r2SCAN predicts that a C15 NdPt2(1 1 1) slab (terminated by a half-occupied layer of Pt over Nd) has a surface energy of 1.6 J/m².
r2SCAN gives a B2FeTa2(2 0 1) slab (#127) (terminated by B over Ta) a work function of 4.5 eV.
r²SCAN with HSE06 band edges predicts that La vacancy in LaBiCu2O2S2 (P4mm) (in the growth that favours it most) (remark: further charges may be stable) has a formation energy with Fermi level at valence band top (charge -3) of 4.16 eV.
r2SCAN gives a CoCr3Mg2S8(01-12) slab (#166) (terminated by a half-occupied layer of Cr over 2 S) a surface energy of 1.4 J/m².
r²SCAN+rVV10 with HSE06 band edges gives Cl on the O site (Cl_O) in C4H4CaO6 (#15) (8f (0.1, 0.46, 0.8)) a unpaired electrons (charge +1) of 0.00, a unpaired electrons (charge 0) of 1 and a unpaired electrons (charge -1) of 0.00.
r²SCAN with HSE06 band edges predicts that Al on the Be site (Al_Be) in Be2N2Sr (#140) (at the chemical potential limit most favorable to the defect) has a formation energy with Fermi level at valence band top (charge +1) of -0.73 eV.
HSE06 gives Al on the Sn site (Al_Sn) in As4Cd2SiSn (#82) a transition level above valence band (0/-1) of 0.02 eV and a transition level below conduction band (0/-1) of 0.90 eV.
r²SCAN with HSE06 band edges gives Mg on the Nd site (Mg_Nd) in Nd2O5S2Ti2 (#139) (remark: further charges may be stable) a unpaired electrons outside 4f shells (charge 0) of 1 and a unpaired electrons outside 4f shells (charge -1) of 0.00.